We ran PET-OMat-S (machine-learned potential) on MnCo₄Ga₃ (space group P4/mmm) and found that its elastic constant C44 is 108.2 GPa, its Poisson's ratio (Hill average) is 0.312, its longitudinal speed of sound in a polycrystal is 5.576 km/s, its transverse speed of sound in a polycrystal is 2.917 km/s and its elastic Debye temperature is 425.9 K.

When ZnTaNi₂ (space group P4/mmm) is calculated with PET-OMat-S (machine-learned potential), the elastic constant C44 is 106.2 GPa, the Poisson's ratio (Hill average) is 0.331, the longitudinal speed of sound in a polycrystal is 4.735 km/s, the transverse speed of sound in a polycrystal is 2.380 km/s and the elastic Debye temperature is 336.2 K.

We ran EAM (force field) on WTa6 (space group I4/mmm) and found that its elastic constant C44 is 92.62 GPa, its Poisson's ratio (Hill average) is 0.335, its longitudinal speed of sound in a polycrystal is 4.221 km/s, its transverse speed of sound in a polycrystal is 2.100 km/s and its elastic Debye temperature is 269.6 K.

We ran PET-OMAD-S (machine-learned potential) on Pd₂Ge₃ (space group P6₃/mmc) and found that its elastic constant C44 is 31.67 GPa, its Poisson's ratio (Hill average) is 0.421, its longitudinal speed of sound in a polycrystal is 4.155 km/s, its transverse speed of sound in a polycrystal is 1.536 km/s and its elastic Debye temperature is 201.1 K.

We ran MACE-MPA-0 (machine-learned potential) on K₂HfTaO₆ (space group P4/mmm) and found that its elastic constant C44 is 66.43 GPa, its Poisson's ratio (Hill average) is 0.267, its longitudinal speed of sound in a polycrystal is 6.348 km/s, its transverse speed of sound in a polycrystal is 3.577 km/s and its elastic Debye temperature is 493.4 K.

We ran EAM (force field) on Pt₂Ag₃ (space group I4/mmm) and found that its elastic constant C44 is 57.42 GPa, its Poisson's ratio (Hill average) is 0.357, its longitudinal speed of sound in a polycrystal is 3.751 km/s, its transverse speed of sound in a polycrystal is 1.770 km/s and its elastic Debye temperature is 236.9 K.

When Lu₂BiO₂ (space group I4/mmm) is calculated with SevenNet-0 (machine-learned potential), the elastic constant C44 is 13.11 GPa, the Poisson's ratio (Hill average) is 0.381, the longitudinal speed of sound in a polycrystal is 3.295 km/s, the transverse speed of sound in a polycrystal is 1.447 km/s and the elastic Debye temperature is 180.4 K.

When K2Au (space group P6/mmm) is calculated with DFT-r2SCAN, the elastic constant C44 is 2.58 GPa.

We ran DFT-PBEsol on CaPdPO₆ (space group P312) and found that its elastic constant C44 is 50.38 GPa, its Poisson's ratio (Hill average) is 0.289, its longitudinal speed of sound in a polycrystal is 6.857 km/s, its transverse speed of sound in a polycrystal is 3.738 km/s and its elastic Debye temperature is 552.6 K.

We ran PET-MAD-S 1.6 (machine-learned potential) on Zr₅Bi₄ (space group P6₃/mcm) and found that its elastic constant C44 is 33.41 GPa, its Poisson's ratio (Hill average) is 0.314, its longitudinal speed of sound in a polycrystal is 3.831 km/s, its transverse speed of sound in a polycrystal is 1.993 km/s and its elastic Debye temperature is 230.5 K.

When MnFe₂PdCo₂ (space group P4mm) is calculated with MACE-MPA-0 (machine-learned potential), the elastic constant C44 is 112.1 GPa, the Poisson's ratio (Hill average) is 0.325, the longitudinal speed of sound in a polycrystal is 5.583 km/s, the transverse speed of sound in a polycrystal is 2.846 km/s and the elastic Debye temperature is 407.0 K.

When FeCo4Ga3 (space group R-3m) is calculated with MACE-MPA-0 (machine-learned potential), the elastic constant C44 is 76.16 GPa, the Poisson's ratio (Hill average) is 0.302, the longitudinal speed of sound in a polycrystal is 5.895 km/s, the transverse speed of sound in a polycrystal is 3.142 km/s and the elastic Debye temperature is 457.6 K.

When ZrTi3S8 (space group R-3m) is calculated with rVV10, the elastic constant C44 is 2.34 GPa and the Poisson's ratio (Hill average) is 0.315.

When Fe₄CoRh (space group F4̄3m) is calculated with DFT-r2SCAN, the elastic constant C44 is 71.48 GPa, the largest spin moment on one atom is 2.891 μB, the Poisson's ratio (Hill average) is 0.316, the longitudinal speed of sound in a polycrystal is 5.709 km/s, the transverse speed of sound in a polycrystal is 2.962 km/s and the elastic Debye temperature is 425.0 K.

When ordered MnSe₀.₅Te₀.₅ (space group P3m1) (fixed Cd₂SeTe cell) is calculated with DFT-HSE06, the elastic constant C44 is 13.60 GPa, the largest spin moment on one atom is 4.725 μB, the Poisson's ratio (Hill average) is 0.293, the longitudinal speed of sound in a polycrystal is 3.564 km/s, the transverse speed of sound in a polycrystal is 1.927 km/s and the elastic Debye temperature is 201.5 K.

We ran Stillinger-Weber (force field) on HgZn₆Te₇ (space group I4̄m2) and found that its elastic constant C44 is 21.21 GPa, its Poisson's ratio (Hill average) is 0.332, its longitudinal speed of sound in a polycrystal is 3.512 km/s, its transverse speed of sound in a polycrystal is 1.762 km/s and its elastic Debye temperature is 191.3 K.